r2SCAN+rVV10 on rescaled r2SCAN geometries run on Mo [Im-3m], O migration by the interstitial mechanism (remark: the same calculation in r2SCAN missed its lab check on diffusivities; in at least one functional the barrier is too small to resolve) finished: activation barrier for 3D migration neglecting zero-point vibrational energy = 0.04 eV, 3D diffusion barrier with r2SCAN zero-point correction = 0.06 eV
r2SCAN+rVV10 on rescaled r2SCAN geometries run on scandium trialuminide (Al3Sc) [Pm-3m], diffusion of interstitial H (remark: not checked against measurements) finished: activation barrier for 3D migration neglecting zero-point vibrational energy = 0.16 eV, 3D diffusion barrier with r2SCAN zero-point correction = 0.16 eV
r2SCAN+rVV10 on rescaled r2SCAN geometries run on metallic rhodium (Rh) [Fm-3m], diffusion of interstitial H (remark: the same calculation in r2SCAN missed its lab check on activation energies) finished: activation barrier for 3D migration neglecting zero-point vibrational energy = 0.41 eV, 3D diffusion barrier with r2SCAN zero-point correction = 0.48 eV
PBEsol on rescaled r2SCAN geometries run on pentatitanium trisilicide (Ti5Si3) [P63/mcm], diffusion of interstitial O (remark: not checked against measurements) finished: activation barrier for 3D migration neglecting zero-point vibrational energy = 4.68 eV, 3D diffusion barrier with r2SCAN zero-point correction = 4.67 eV
PBEsol on rescaled r2SCAN geometries run on NiAl [Pm-3m], H migration by the interstitial mechanism (remark: not checked against measurements) finished: activation barrier for 3D migration neglecting zero-point vibrational energy = 0.56 eV, 3D diffusion barrier with r2SCAN zero-point correction = 0.56 eV
r2SCAN+rVV10 on rescaled r2SCAN geometries run on Ru [P63/mmc], P migration by the interstitial mechanism (remark: not checked against measurements; the small cell strains the interstitial, raising its energy; the small cell strains the saddle, raising its energy) finished: activation barrier for 3D migration neglecting zero-point vibrational energy = 1.05 eV, 3D diffusion barrier with r2SCAN zero-point correction = 1.02 eV
RPBE on rescaled r2SCAN geometries run on trinickel silicide (Ni3Si) [Pm-3m], diffusion of interstitial F (remark: not checked against measurements) finished: activation barrier for 3D migration neglecting zero-point vibrational energy = 0.78 eV, 3D diffusion barrier with r2SCAN zero-point correction = 0.75 eV
DFT (r2SCAN) run on iridium (Ir) [Fm-3m], diffusion of interstitial Cl (remark: not checked against measurements; the small cell strains the interstitial, raising its energy; the small cell strains the saddle, raising its energy) finished: activation barrier for 3D migration neglecting zero-point vibrational energy = 2.10 eV, zero-point-corrected energy barrier to three-dimensional migration = 2.07 eV